First-principles data

compound	space group	method	nearest-neighbour bond length d(Hf–F) [Å]	nearest-neighbour bond length d(Pd–F) [Å]
trigonal F$_{6}$HfPd	P-31c	r²SCAN	2.01	2.17